crystal, space group, system, functional, theoretical density [g/cc], ⟨dNN⟩ [Å], length of lattice vector a [Å], b [Å], lattice constant c [Å], mean interatomic distance between phosphorus and its 5 nearest neighbouring atoms [Å]
Ge2AsP, Amm2, superlattice with 3/3 periodicity, r2SCAN, 5.447, 2.440, 15.28, 5.126, 5.868, 2.539